At the PBE+D3(BJ) level, tetragonal GeOS [P4/nmm] shows a V/N of 13.5 Å³ per atom.
According to MACE-MPA-0 (machine-learned potential), ZrSi3O8 [C2/m] has a V/N of 9.1 Å³ per atom.